Calculated properties

## Cd3SeS2 in #44
r2SCAN+D3(BJ) results
hole eff. mass (directional harmonic avg.): 0.327 mₑ
CdSe–CdS mixing energy (F-43m endmembers as reference): 2.936 meV/atom

## SbPbAsO6 in #149
DFT (PBE) results
hole eff. mass (directional harmonic avg.): 0.677 mₑ
isotropic shear modulus μ (Hill approximation): 46.32 GPa
Young's modulus E in the Hill approximation: 120.4 GPa
elastic stiffness constant C11: 223.8 GPa
elastic stiffness constant C12: 103.0 GPa

## Al3GaSbAs3 in #160
DFT (PBE) results
mean atomic volume: 25.2 Å³/atom

## W2CuAl5 in #65, ε_biaxial = +1.6%, strain plane (110)
DFT (LDA) results
DOS within ~0.4 eV of E_F: 0.192 states/eV per atom